First-principles data

r2SCAN+D4 predicts that monoclinic H₂S₅ (pentasulfane) (C2/c) has a shear modulus μ of 4 GPa and a Young's modulus E of 11 GPa. DFT-r2SCAN gives SbO2(OH) (P21/c) a shear modulus μ of 34 GPa and a Young's modulus E of 90 GPa. DFT-r2SCAN predicts that monoclinic Hf₃ZrN (C2/m) has a cell volume per atom of 18.8 Å³/atom. AFQMC on the volume (with the RPA's size correction) predicts that MgCdTi2O6 (R3) has a bulk modulus from auxiliary-field quantum Monte Carlo of 163.2 GPa, an AFQMC atomic volume of 10.92 Å³/atom and a volume correction ΔV/V from AFQMC of -0.5 %. DFT-HSE06 predicts that orthorhombic Ba₄FeNbO₈ (Cmmm) has a calculated smallest direct gap of 3.03 eV, a ρ of 6.25 g/cm^3 and an energy above the convex hull of competing phases of -14 meV atom⁻¹. DFT-r2SCAN gives Fe7Ni3 (P4/mmm) a cell volume per atom of 11.5 Å³/atom. DFT-r2SCAN gives the (10-11) surface of SrZn2As2 (P-3m1) a surface formation energy of 0.43 J/m2. diffusion Monte Carlo on cohesion (with LDA's fixed nodes, against r2SCAN) gives orthorhombic Al(SeH)Se (Pca2₁) a DMC correction to E_coh of 0.04 eV atom⁻¹. r2SCAN+U predicts that cubic perovskite RbVF₃ has an incompressibility of 75 GPa. DFT-r2SCAN gives hexagonal LaHf₃N₄ (P6₃/mmc) a magnetic moment per atom of 0.00 μB/atom. DFT-r2SCAN predicts that trigonal MoNiP₈ (P3̄1c) has a ΔE_f of -0.31 eV atom⁻¹. DFT-r2SCAN predicts that the (131) surface of Mg2SiO4 (Cmc21) has a surface formation energy of 0.93 J/m2.